Calculated properties

[PET-MAD-S 1.6 (machine-learned potential)] MgLaAuGe2 [I-4m2]: lowest optical phonon at the zone centre (negative if imaginary) = 55.01 cm⁻¹
[PBEsol+DMFT] Co3Ti [R-3m, No. 166]: calculated band gap = 0.00 eV
[PET-OMat-S (machine-learned potential)] MgBa4Te5 [I4/mmm, No. 139]: elastic constant C44 = 12.57 GPa, Poisson's ratio (Hill average) = 0.231, longitudinal speed of sound in a polycrystal = 3.296 km/s, transverse speed of sound in a polycrystal = 1.948 km/s, elastic Debye temperature = 185.4 K
[DFT (PBEsol)] CuCNSe [P63mc, No. 186]: static dielectric constant = 5.8
[MACE-MPA-0 (machine-learned potential)] Ti4SnC2Se [P-6m2]: volume = 14.2 Å³ per atom
[PET-OMat-S (machine-learned potential)] Ba2Eu2InGa3Al4 [I4mm]: volume = 27.5 Å³ per atom
[SCAN] Al2ZrSi [Cmcm, No. 63]: formation energy = -0.45 eV per atom
[PET-OMat-S (machine-learned potential)] CoIrW2 [Pmmm, No. 47]: lowest optical phonon at the zone centre (negative if imaginary) = 87.90 cm⁻¹
[r2SCAN meta-GGA] MgCuGa [I4mm]: formation energy = -0.08 eV per atom
[DFT-LDA] AgLa2Si3 [P-6m2, No. 187] (remark: doubtful: it includes the strain energy of another functional's geometry): formation energy = -0.64 eV per atom
[HSE06 hybrid DFT] WLiNa2O3F3 [R3, No. 146]: formation energy = -2.59 eV per atom
[BEEF-vdW] Pt2IrSc3 [C2/m, No. 12] (remark: doubtful: the cells may differ in a second way, such as a distortion that only some of them made, so their differences needn't come from the stated change): density of states within about 0.4 eV of the Fermi level = 0.596 states/eV per atom
[optB88-vdW] HfW [Fd-3m]: volume = 18.2 Å³ per atom
[r2SCAN meta-GGA] CoCs2ClF5 [I4mm, No. 107] (remark: doubtful: the run may have ended in a false, metastable or unconverged electronic or spin state): formation energy = -2.31 eV per atom
[r2SCAN+rVV10] Zn2CuZr3 [P4/mmm, No. 123]: formation energy = -0.24 eV per atom
[PET-OMat-S (machine-learned potential)] Ag2BaGeSSe3 [P1, No. 1]: shear modulus (Hill average) = 13.73 GPa, Young's modulus (Hill average) = 35.88 GPa, Poisson's ratio (Hill average) = 0.307, longitudinal speed of sound in a polycrystal = 3.050 km/s, transverse speed of sound in a polycrystal = 1.609 km/s, elastic Debye temperature = 178.1 K